First-principles data

| crystal | case | method | remark | result |
|---|---|---|---|---|
| O vacancy in the vicinity of the a-In3GaZn2O8/a-Al2O3 interface | interface 1, depth 3.9 Å into a-In3GaZn2O8, CN(Ga) = 1, CN(In) = 2, CN(Zn) = 1 | HSE06 hybrid DFT | one site in one model; one charge is only metastable; the defect moves or rebonds away from this site; not converged with the cell's size; a charge may be bound only by the small cell; a lower structure may be missing; this method missed its lab check | thermodynamic transition level ε(+2/+1) relative to the valence band maximum of amorphous In3GaZn2O8 3.56 eV; energy from the +2/+1 transition level up to the amorphous In3GaZn2O8 CBM -1.29 eV; thermodynamic transition level ε(+2/+1) relative to the valence band maximum of amorphous Al2O3 3.41 eV; energy from the +2/+1 transition level up to the amorphous Al2O3 CBM 2.03 eV |
| O vacancy in the vicinity of the a-In3GaZn2O8/a-HfO2 interface | interface 1, depth 0.5 Å into a-In3GaZn2O8, CN(Ga) = 1, CN(Hf) = 1, CN(Zn) = 1 | HSE06 hybrid DFT | one site in one model; one charge is only metastable; the glass itself may hold the carrier; a lower structure may be missing; this method missed its lab check | thermodynamic transition level ε(+2/+1) relative to the valence band maximum of amorphous In3GaZn2O8 2.39 eV; energy from the +2/+1 transition level up to the amorphous In3GaZn2O8 CBM -0.13 eV; thermodynamic transition level ε(+2/+1) relative to the valence band maximum of amorphous HfO2 2.79 eV; energy from the +2/+1 transition level up to the amorphous HfO2 CBM 2.76 eV |